Simulation summary

DFT (r2SCAN) gives HfNiSi [Pnma] a volume of 14.4 Å³ per atom.